Within r²SCAN, FLiN₈Si₄Sr₄ in P4nc, tetragonal is found to have a √⟨u_c²⟩ of Li at 298 K of 0.140 angstrom, a u_rms of Li perpendicular to c at 298 K of 0.082 angstrom, a √⟨u_c²⟩ of Sr at 298 K of 0.080 angstrom, a u_rms of Sr perpendicular to c at 298 K of 0.076 angstrom, a √⟨u_c²⟩ of Si at 298 K of 0.053 angstrom and a u_rms of Si perpendicular to c at 298 K of 0.054 angstrom.
BaS₄Sm₂ in Pnma, orthorhombic was studied in r2SCAN+rVV10, where its r.m.s. amplitude of vibration of sulfur parallel to the a axis at 298 K equals 0.098 angstrom, its rms displacement of S along the b axis at 298 K equals 0.087 angstrom and its √⟨u_c²⟩ of S at 298 K equals 0.095 angstrom.
Ba₃MgNbO₉Ta in P3m1, trigonal was studied in r²SCAN, where its √⟨u_c²⟩ of Ba at 298 K equals 0.075 angstrom, its u_rms of Ba perpendicular to c at 298 K equals 0.076 angstrom, its √⟨u_c²⟩ of Mg at 298 K equals 0.072 angstrom, its u_rms of Mg perpendicular to c at 298 K equals 0.071 angstrom, its √⟨u_c²⟩ of Ta at 298 K equals 0.052 angstrom and its u_rms of Ta perpendicular to c at 298 K equals 0.054 angstrom.
Within r2SCAN+rVV10, Au₂P₂Se₆Tl₂ in C2/m, monoclinic is found to have a r.m.s. amplitude of vibration of phosphorus parallel to the a axis at 298 K of 0.127 angstrom, an rms displacement of P along the b axis at 298 K of 0.128 angstrom, a √⟨u_c²⟩ of P at 298 K of 0.112 angstrom, a r.m.s. amplitude of vibration of selenium parallel to the a axis at 298 K of 0.185 angstrom, an rms displacement of Se along the b axis at 298 K of 0.175 angstrom and a √⟨u_c²⟩ of Se at 298 K of 0.145 angstrom.